Computed values

| compound | symmetry | case | functional | remark | result |
|---|---|---|---|---|---|
| zinc-blende GaSb | F-43m | Ga on Sb's site, net spin 1 μB at charge -1 and 0 μB at charge -2 | HSE06 + one-dimensional multiphonon theory | depends on the cell's size; other routes probably dominate; such values missed their lab check badly, and real capture can be far faster | direct multiphonon electron capture cross-section at 300 K, charge state -1 3.5e-21 cm²; direct multiphonon electron capture cross-section at 150 K, charge state -1 6e-24 cm²; direct multiphonon electron capture cross-section at 450 K, charge state -1 5e-20 cm²; direct multiphonon rate coefficient for electron capture at T = 300 K into the defect with initial charge q = -1 2.2e-13 cm³/s; thermal activation energy of σn near 300 K, electron capture at q = -1 0.20 eV |
| HfO2 (polar orthorhombic, No. 29) doped with La and V on 6.25% and 6.25% of the cation sites respectively | - | zero stress, single Hf28La2V2O64 SQS, single domain, axis 1 ∥ long axis, axis 3 ∥ P (fluorite reference) | r²SCAN+rVV10 | not checked against measurements; functionals disagree widely | e33 -1.33 C/m2 |
| reaction Al(N(CH3)2)2(MeCp)* → Al(N(CH3)2)2* + (MeCp)* on Al-terminated D023-ZrAl3(110) | - | - | RPBE//rev-vdW-DF2 | this method puts whole depositions too far uphill | surface reaction energy ΔE, each adsorbate in its own cell -0.70 eV |
| reaction AlH3(N(CH3)3)* → AlH3* + N(CH3)3* on Al-terminated θ-CuAl2(001) precovered with 0.5 iPr-amd per nm² | - | 1.83 nm² cell, iPr-amd: N,N'-diisopropylacetamidinate | RPBE//rev-vdW-DF2 | only an estimate, as no saddle converged | activation barrier relative to the adsorbed reactant 0.78 eV; apparent activation barrier, referenced to the gas-phase reactant -0.08 eV |
| H/Ge(100)-(2×1) (1 ML, one H per dimer atom) | - | F atom (bonded to Ge of the surface; 0.1 Å above the adsorbate-free surface's top heavy atom) of reacted ClF3 (split into ClF (on H) and 2 × F (on Ge)), at a coverage of 0.78/nm² | r²SCAN ΔSCF on r²SCAN+rVV10 geometries | other products may be lower | F 1s core-level binding energy (CLBE, from the surface's pre-adsorption vacuum level, aligned to one measured peak) 688.67 eV |
| Zn4SeS3 | P-43m, #215 | Bi incorporated on the Zn sublattice (Bi(Zn)), atomically ordered alloy | r²SCAN with HSE06 band edges | - | highest stable charge state 1 e; q_min (lowest stable charge state) -1 e |
| first TS for cleaving the Si-N bond of SiF3-NHSiF3 (silicon nitride cluster) with aqueous F⁻ | - | 3 further explicit waters, etchant at 1 mol/L, associative path; at this point: Si-F forms | B3LYP-D4/C-PCM | - | Si–N(leaving group) distance 1.679 Å; imaginary frequency (absolute value) 55 cm-1; bond-forming Si–F distance 2.894 Å; forming bond–leaving group bond angle 65 degrees |
| nickel disilicide (NiSi2) | Fm-3m, #225 | Zn dissolved, rich limits from the elemental reference phases or the onset of spontaneous vacancy formation, neglecting secondary compound phases | PBEsol on r²SCAN geometries | the same calculation in r2SCAN missed its lab check; this route is in doubt | Ni-rich equilibrium activation enthalpy of diffusion via V_Si, with its most stable site as the zero of energy 1.49 eV; equilibrium Ea for Si-vacancy-assisted diffusion from the ground-state site, Si-rich 2.17 eV |
| indium gallium oxide (amorphous, 1 In per 1 Ga) | - | In atom (bonded to 6 O; 3.16 Å from the defect) at interstitial H (charge +1; as a hydroxyl; nearest metals Ga at 2.5 Å, In at 2.7 Å, In at 2.7 Å, Ga at 2.8 Å and In at 3.1 Å) | r2SCAN meta-GGA | such values missed their lab check, which had only other elements; a learned potential made the glass | ¹¹⁵In quadrupole coupling C_Q (eQV_zz/h) -142 MHz; asymmetry parameter η of the electric field gradient tensor 0.32 |
| Ni2Si | Pnma | B migration by the interstitial mechanism, at the highest saddle for diffusion in three dimensions, B next to 5 Ni and 2 Si | r2SCAN meta-GGA | - | partial charge on boron from Bader analysis -0.28 e; B Bader volume 7.1 Å^3 |
| AlAs | F-43m | under a constant hydrostatic tension of 2 GPa, in tension along [100], other stresses relaxed, stress and strain counted from the hydrostatic state | r2SCAN meta-GGA | - | volume change at 30% tensile strain 19.9 %; volume change at 32.5% tensile strain 22.2 %; volume change at 35% tensile strain 23.4 %; volume change at 37.5% tensile strain 24.9 %; volume change at 40% tensile strain 24.8 % |
| pristine tungsten (110) substrate | - | surface W atom (bonded to H and 10 W, and to C of the adsorbate; level with the adsorbate-free surface's top heavy atom) beside the adsorbed product of the step Me* → CH2* + H* (earlier: Me is adsorbed alone), at a coverage of 0.88/nm² | r²SCAN on r²SCAN+rVV10 geometries | the product may have lower forms | atoms-in-molecules (AIM) charge on W in the ground state 0.20 e; Bader charge on core-ionised W, counting the hole's positive charge -0.37 e |
| polar orthorhombic (Pca21) HfO2 with Gd on 6.25% of the cation sites and compensating vacancies on 1.56% of the O sites | - | (001) film at -1% biaxial strain, one quasi-random Hf30Gd2O63 cell, uniform polarization reversal with the polar and spacer layers swapping roles | DFT-LDA | not checked against measurements | energy barrier for polarization reversal 61.3 meV per formula unit; ΔE(reversed − initial), same dopant site occupancy 23.3 meV per formula unit; half the switched polarization along c 53.6 μC cm⁻² |
| cobalt atom replacing molybdenum next to a missing selenium atom in a free-standing 2H-MoSe2 monolayer | - | - | HSE06 hybrid DFT | the spin is unsure; may be a broken-symmetry spin state; such sites, shapes and spins missed their lab check | net spin magnetic moment (q = -1) 0.0 μB |
| A-type lanthanum(III) oxide | - | N–Si complex (N(O)–Si(La)), charge +3, spin 1/2, on the O site with 4 La at a mean 2.39 Å, about C1 symmetry, nucleus: La with 7 O at 2.33 to 2.80 Å and 1 N at 3.01 Å, 3.01 Å from the atom with the most spin | DD-PBE0 on HSE06 geometries | - | net unpaired spin inside the atomic Voronoi polyhedron 0.002 electrons |
| reaction NiCp(NO)* → Ni(cyclo[CCHCHCHCH])(NO)* + H* on Al/Ni-terminated NiAl(110) precovered with 6.4 CH3 per nm² | - | A = 0.94 nm² | RPBE//rev-vdW-DF2 | the layer rearranges into a higher form than its reference, and a lower one may exist; the reactant is unbound in this method, so this means little | activation barrier relative to the adsorbed reactant 2.74 eV |